- tetragonal TaVO$_{4}$ (space group I4$_{1}$md, #109), under biaxial strain of +2% in the (001) plane: revTPSS net magnetic moment 0.33 μB per atom
- triclinic CoSrNaF$_{6}$ (space group P1, #1): PBE+U net magnetic moment 0.44 μB per atom
- rhombohedral FeRuBi$_{2}$O$_{6}$ (space group R3, #146), under biaxial strain of +1.2% in the (0001) plane: DFT-PBE (remark: not the ground state; doubtful) net magnetic moment 0.39 μB per atom
- cubic FeCo (space group Pm$\bar{3}$m, #221): DFT-r2SCAN net magnetic moment 2.39 μB per atom [expt.: saturation moment per atom = 2.5 μB (0 K)]
- B2 PdMn: DFT-PBE net magnetic moment 0.00 μB per atom
- tetragonal Fe$_{2}$YB$_{2}$ (space group I4/mmm, #139): DFT (LDA) net magnetic moment 0.26 μB per atom
- cubic VMnBa$_{2}$O$_{6}$ (space group Fm$\bar{3}$m, #225): DFT-r2SCAN net magnetic moment 0.40 μB per atom
- CoNiAl2 (space group R3m): DFT-r2SCAN net magnetic moment 0.47 μB per atom